First-principles data

According to r2SCAN, a substitutional Mg impurity at the Zn site in wurtzite zinc(II) oxide (charge 0, C3v symmetry) has an average Mg–O bond length over 4 bonds to the defect Mg of 1.959 Å and a total spin magnetic moment of 0 μ_B. According to PBEsol + transition-state theory with r2SCAN vibrations, Pd2Si (P-62m) (0.2 at.% excess Si) (remark: the same calculation in r2SCAN missed its lab check on diffusion in compounds; the vibrations may not be converged with the k-points; the crystal distorts easily, so it may depend on the cell; may be far off, as the crystal is nearly unstable; a lower path may exist) has a base-10 logarithm of the net-transport diffusion coefficient of silicon along [001], as distinct from its tracer value, in cm²/s at 100 °C of -5.6, a base-10 logarithm of the net-transport diffusion coefficient of silicon along [001], as distinct from its tracer value, in cm²/s at 300 °C of -5.6 and a base-10 logarithm of the net-transport diffusion coefficient of silicon along [001], as distinct from its tracer value, in cm²/s at 400 °C of -5.6. According to transition-state theory on rev-vdW-DF2//r2SCAN+rVV10, the reaction HfCp(NMe2)3 → Hf(C5H5)(NMe2)2* + NMe2* (HfCp(NMe2)3 = (cyclopentadienyl)tris(dimethylamido)hafnium) at a full inhibitor layer of HCOOH (bound by HCOOH → CHO2* + ½ H2; 6.7 per nm²), less one molecule per cell, on clean copper (111) surface (1.48 nm² cell, gas at 10 Pa) (remark: not checked against measurements; the inhibitors move aside, over an unknown barrier; with estimated vibrations) has a log10 of the rate constant from the adsorbed state in s⁻¹ at 250 °C of 5.2. According to HSE06 (partly with r2SCAN force constants) + T-matrix and Boltzmann transport, a substitutional Ti impurity at the Ga site in cubic gallium(III) arsenide (charge +1, no free-carrier scattering, 1e20 defects/cm³) (remark: the same calculation in r2SCAN missed its lab check on dopants that give free carriers; the defect's scattering is probably a little low; from a small supercell, whose images affect the defect strongly) has a κ_lat(200 K) of 40.7 W/m-K, a κ_lat(400 K) of 23.0 W/m-K and a κ_lat(600 K) of 16.0 W/m-K. At the DD-RSH-CAM level, a substitutional Al impurity at the B site in c-boron nitride shows a nearest-neighbor Al-N distance (charge state 0) of 1.75 Å and an aluminum displacement from the lattice site in the 0 charge state of 0.00 Å. At the PBEsol on HSE06 geometries level, the O-H pair (Oᵢ–Hᵢ) in c-indium sesquioxide (charge 0, spin 1/2, about C1 symmetry) (remark: this charge is never the stable one) shows a spin population summed over all H atoms of 0.00 electrons, a spin population summed over all In atoms of -0.01 electrons and a spin population summed over all O atoms of 1.01 electrons. At the HSE06 (relaxed in HSE06) level, V_O in amorphous In-Zn-O (In:Zn = 1:5 at. ratio) (mean over sites, Fermi level at the conduction band minimum, against ½O2) (remark: a learned potential made the glass; not checked against measurements) shows an energy of formation for charge state +2 of 2.76 eV. At the r2SCAN+rVV10 level, a free-standing rutile (P42/mnm) SnO₂(101) slab with 6 cation layers (with 1 × (O added as a peroxide) on each face per 27 Å² cell) (remark: the same calculation in HSE06 missed its lab check; the k-mesh can miss a band edge) shows a depth of the bulk valence band maximum below the average of the two surface vacuum levels of 8.65 eV. At the PBE0-D3(BJ)//ωB97X-D3(BJ) level, the gas-phase ion-pair formation e⁻ + AsClBr2 → AsBr2⁺ + Cl⁻ + e⁻ (remark: not checked against measurements) shows a thermochemical onset at 0 K of 7.99 eV. At the DLPNO-CCSD(T)/CBS//B3LYP-D4 plus ωB97M-V/SMD solvation level, the rupture of the Si–N linkage upon OH⁻ attack on Si(OH)₂F–NHSiH₃ (a molecular model of silicon nitride) in aqueous media (3 further explicit waters, etchant at 1 mol/L, associative path) (remark: this method missed its lab check) shows a ΔG_RC relative to isolated reactants (T = 25 °C) of -18.0 kJ/mol, a relative Gibbs free energy of TS1 (Si-O bond forming and 2 H transfers, 25 °C, separated reactants set to zero) of 36.6 kJ/mol, a Gibbs energy change from the separated reactants to the first intermediate (adduct) at 25 °C of -18.6 kJ/mol, a relative free energy of the second transition structure (H transfer) at 25 °C, with the sum of the isolated reactants set to zero of 21.3 kJ/mol, a Gibbs free energy of the second intermediate (adduct) relative to the separated reactants at 25 °C of 16.8 kJ/mol and a Gibbs energy ΔG at 25 °C of the third intermediate (an adduct) referenced to infinitely separated reactants of -6.7 kJ/mol. At the B3LYP-D4/C-PCM with no outer waters level, [MoCl₂(OH)₃(H₂O)]⁻(aq) (distorted octahedral, triplet) shows a highest harmonic vibrational frequency of 3826 cm^-1. According to RPBE on rescaled r2SCAN geometries, B trapped at a vacancy of Rh in RhSi (Pnma) (B next to 3 Si and 2 Rh) (remark: not checked against measurements) has a binding energy E_b between the vacancy and the B interstitial (zero-point vibrations omitted, positive if binding is favourable) of 0.53 eV and a vacancy trap binding energy for the boron interstitial (attraction positive, r2SCAN ZPVE included) of 0.53 eV. According to harmonic transition-state theory on optB88-vdW//rev-vdW-DF2, the elementary step NH(ads) + O(ads) → OH(ads) + N(ads) on Ru(101̄1) (remark: the same calculation in rev-vdW-DF2 missed its lab check on barriers) has a 200 °C forward rate constant per site at unit coverages, log10(k/s⁻¹) of -1.0, a 300 °C forward rate constant per site at unit coverages, log10(k/s⁻¹) of 1.4, a 400 °C forward rate constant per site at unit coverages, log10(k/s⁻¹) of 3.2 and a log10 of the reverse rate constant in s⁻¹ at 300 °C, per site at unit coverages of 5.8. At the HSE06 level, a substitutional As impurity at the N site in β-silicon nitride (P6₃/m, no. 176) (on the N site with 3 Si neighbours at a mean 1.74 Å, net spin 1 μB at charge -1 and 0 μB at charge -2, in a metastable form at charge -1) (remark: one charge is never the lowest (negative U); such energies were too low in their lab check) shows a vertical emission energy for radiative electron capture at charge state -1 of 1.22 eV, an optical ionization energy (vertical) for electron detrapping from charge -2 of 3.05 eV, a vertical emission energy for radiative capture of a hole by the defect in charge state -2 of 2.72 eV and a vertical optical transition energy for hole ionization at q = -1 of 4.54 eV. At the ωB97M-V//PBE0-D3(BJ) level, the gas-phase reaction SEt → S + Et (remark: not checked against measurements) shows a bond dissociation enthalpy at 298 K of 306.9 kJ/mol, a ΔG (298 K, 1 bar) of 265 kJ/mol, a ΔG (500 K, 1 bar) of 237 kJ/mol and a ΔG (700 K, 1 bar) of 208 kJ/mol. According to r2SCAN with semicore states, a Zn atom (bonded to 4 O at 1.95 to 2.02 Å) in amorphous In-Ga-Zn-O (In:Ga:Zn = 3:1:1) (defect-free, quenched sample 1) (remark: such values missed their lab check; a learned potential made the glass) has a ⁶⁷Zn quadrupolar coupling constant C_Q of -13.6 MHz. At the r2SCAN on HSE06 geometries level, the H-C pair (Hᵢ–C_O) in monoclinic zirconium oxide (charge 0, spin 1/2, on the O site with 3 Zr at a mean 2.09 Å, about C1 symmetry, nucleus: O with 4 Zr at 2.17 to 2.31 Å, 2.91 Å from the atom with the most spin) (remark: this charge is never the stable one; the sign means little, as η is near 1) shows a ¹⁷O quadrupolar coupling constant C_Q of -0.81 MHz. According to r2SCAN + T-matrix, a substitutional Fe impurity at the C site in β-silicon carbide (charge +1, 1 unpaired electron, Fe relaxed off the site, like an interstitial beside a vacancy) (remark: not checked against measurements; the defect's scattering is probably a little low; a weak resonance can come from the cell's size; leaves out scattering by the defect's spin or reorientation) has a phonon frequency at the scattering resonance of 3.7 THz. At the r2SCAN level, WSi₂ (tungsten disilicide) (I4/mmm, no. 139) (C11b structure, in compression along [110], other stresses relaxed) (remark: not checked against measurements; approximate; only a few wavevectors were tested) shows an ideal strength (true stress, limited by phonon instability) of 90.0 GPa and a compressive ε_eng at instability onset of 14.1 %. According to r2SCAN+rVV10//rev-vdW-DF2, the surface reaction Si₃H₈(ad) → SiH₃SiHSiH₃(ad) + H(ad) on the Si termination of tetragonal MoSi₂(112) in the presence of preadsorbed Si (16.9 atoms per nm²) (1.24 nm² cell) (remark: the same calculation in rev-vdW-DF2 missed its lab check on clean surfaces' barriers; the layer has a lower arrangement that the search missed; the surface itself rearranges; counts from the reactant's rearranged layer; it binds differently on the clean surface) has a TS energy shift, covered minus clean surface, gas-referenced of 0.00 eV. According to r2SCAN + Boltzmann transport with a constant mean free path, YRuB₂ (yttrium ruthenium boride) (Pnma, no. 62) (r2SCAN structure, axes b < a < c) (remark: this method missed its lab check) has a 295 K ordinary Hall coeff. (low field, B along a, − for electrons, + for holes) of 3.11 ×10⁻¹⁰ m³/C, an ordinary R_H (B ∥ b, B → 0, 295 K) of 6.26 ×10⁻¹⁰ m³/C, an ordinary Hall coefficient R_0 in the low-field limit (T = 295 K, H ∥ c, negative for electrons) of 3.43 ×10⁻¹⁰ m³/C and an ordinary Hall coefficient R_0 in the weak-field limit at 295 K, averaged over directions (negative for electron-like carriers) of 4.27 ×10⁻¹⁰ m³/C. According to TASK, intermetallic TaPd₂ (Immm, no. 71) (remark: not checked against measurements) has a ballistic conductance per unit area across the (111) plane of 0.865 ×10¹⁵ S/m² and a ballistic conductance per area, mean over all planes of 0.776 ×10¹⁵ S/m². According to HSE06, the H-N pair (Hᵢ–N_O) in monoclinic hafnium dioxide (P2₁/c, no. 14) (on the O site with 3 Hf neighbours at a mean 2.08 Å, net spin 1 μB at charge +3 and 0 μB at charge +2, in a metastable form at charge +3) (remark: it has rearranged away from the named sites; one charge is never the lowest (negative U); the pair isn't bound at some charges; from an extrapolated curve; such values missed their lab check) has a structural relaxation energy of the q = +3 state from the atomic positions of the q = +2 state of 1.22 eV and a S (q = +3, from the q = +2 geometry) of 29. According to r2SCAN, Al₃Ta (tantalum trialuminide) (I4/mmm, no. 139) (D022 structure) (remark: not checked against measurements) has a Schottky formation energy per f.u. (isolated vacancies) of 6.45 eV, an exchange antisite (A_B + B_A) formation energy, defects far apart of 3.92 eV, a formation energy of an Al Frenkel pair (isolated vacancy and interstitial) of 5.80 eV and a formation energy of an Ta Frenkel pair (isolated vacancy and interstitial) of 8.64 eV. According to PBE0-D3(BJ)//ωB97X-D3(BJ), the gas-phase dissociative ionization e⁻ + Ta(O)H → TaO⁺ + H + 2 e⁻ (remark: not checked against measurements; a ground state's spin is unsure) has a thermochemical onset at 0 K of 10.46 eV. At the PBE0-D3(BJ)//ωB97X-D3(BJ) level, gaseous PtCl2⁺ (quartet, cation of: platinum dichloride) shows a ΔE_elec (doublet − quartet) of 0.23 eV. At the ωB97X-D3(BJ) level, gaseous AlCpH2 (name: (cyclopentadienyl)dihydridoaluminium) shows a zero-point vibrational energy of 2.670 eV. According to HSE06 ΔSCF, an O atom (bonded to 2 Si at 1.64 Å with an angle of 128°; 3.6 Å from the defect's centre; 3.1 Å into the amorphous SiO2 from the interface) at a Si dangling bond (backed by three O) (charge 0; spin moment 1 μB; 3.5 Å into the amorphous SiO2 from the interface) in a stack of SiO2 on Si(110) (model 2) (remark: atoms' shifts narrowly missed their lab check; one small model of the interface; the mean of any spin-split line) has a XPS binding-energy shift of O 1s from the same atom's defect-free value of 0.01 eV. According to PBEsol, antiperovskite AlLa₃N (Pm3̄m, no. 221) (r2SCAN structure) (remark: without dispersion, so weakly bound layers or chains may lie too far apart) has a ⟨v_F⟩ of 4.90 ×10⁵ m/s. According to r2SCAN, an In atom (bonded to 5 O at 2.05 to 2.15 Å) in amorphous In-Ga-Zn-O (In:Ga:Zn = 1:1:4) (defect-free, quenched sample 1) (remark: such values missed their lab check, which had only other elements; a learned potential made the glass) has a C_Q (e²qQ/h) of ¹¹⁵In of 209 MHz and an EFG asymmetry parameter η of 0.15. According to HSE06, a substitutional Sb impurity at the Mg site in tetragonal magnesium fluoride has an emission FWHM at 300 K for hole capture in charge state 0 of 0.85 eV. At the r2SCAN with semicore states level, an O atom (bonded to 1 In and 3 Zn at 1.93 to 2.24 Å) in In-Zn-O in the amorphous phase (In:Zn at. ratio 1:1) (defect-free, quenched sample 2) (remark: such values missed their lab check; a learned potential made the glass) shows a ¹⁷O QCC (C_Q) of 1.54 MHz.